DFT results

In the lab, CeO2 (Fm-3m) shows an electron affinity of 4 eV (from conduction band minimum versus vacuum). The (111) surface of ceria (CeO2) (Fm-3m) (12.5 Å film) was studied in PBEsol, where its CBM depth below vacuum equals 4.4 eV.
Within PBE, InGaAlP3(010) (No. 8) (6.0 Å thick film) is found to have a mean NN distance of 2.391 Å, a film thickness measured between the outermost atomic centers of 4.546 Å and a minimum atomic pair distance r_min of 2.334 Å.
Ag substituting for Ni in TiCoNiSi6 (Cm) (1 in 4) was studied in LDA, where its ΔE_sub equals 3.0 eV.
Within PET-OMAD-S (machine-learned potential), Si(111) (H-capped slab of thickness 9.4 Å) is found to have a surface formation energy with respect to the bulk and H2 molecules of 0.116 J m⁻².
Within PBEsol, Cd5S2Se2Te (No. 44) (remark: without LO-TO splitting) is found to have a highest phonon wavenumber at q = 0 (without LO–TO splitting) of 272 cm-1.
PbI2(001) (No. 136) (11.8 Å thick film) was studied in PBE, where its CBM depth below vacuum equals 4.0 eV.
CoNi2Si6 (No. 139) was studied in PBE, where its DOS near E_F (about ±0.2 eV) equals 0.150 states/eV per atom.
Within rev-vdW-DF2, As_Se (site 1 of 3) in Ti2ZrS3Se3 (No. 156) (doped with 16.7% arsenic) is found to have a DOS near E_F (about ±0.4 eV) of 0.359 states/eV per atom.
Within SevenNet-l3i5 (machine-learned potential), neutral V_S (site 4 of 4) in KCrP2S7 (No. 5) (33-site supercell, all Δμ = 0 relative to the elemental phases) is found to have a formation energy of 0.9 eV.
PbZnSeTe (No. 160) was studied in PET-MAD-S 1.6+D3(BJ) (machine-learned potential) (remark: without LO-TO splitting), where its highest phonon wavenumber at q = 0 (without LO–TO splitting) equals 223 cm-1.
In5P2As2Sb(100) (No. 119) (8.6 Å thick film) was studied in MACE-MPA-0+D3(BJ) (machine-learned potential), where its specific surface energy equals 0.6 J m⁻².
Within PET-MAD-S 1.6 (machine-learned potential), MoN(11-20) (No. 194) (7.1 Å thick film) is found to have a specific surface energy of 2.5 J m⁻².
Within PBEsol, neutral Se_Te in PtSeTe (No. 156) (supercell size: 27 atoms) (remark: doubtful) is found to have a DOS near E_F (about ±0.4 eV) of 0.328 states/eV per atom.
CdO(001) (No. 225) (16.7 Å thick film) was studied in PBE+D3(BJ), where its E_vac − E_F equals 5.0 eV.
Within r2SCAN, neutral V_W (next to 5 Se and 1 Te) in W3MoSe4Te4 (No. 8) (24-site supercell, all Δμ = 0 relative to the elemental phases) (remark: doubtful: it includes the strain energy of another functional's geometry) is found to have a formation energy of 4.0 eV.
Within PBEsol, the (100) surface of CeIr2P2 (P4/nmm) (6.2 Å film) is found to have an E_vac − E_F of 4.0 eV.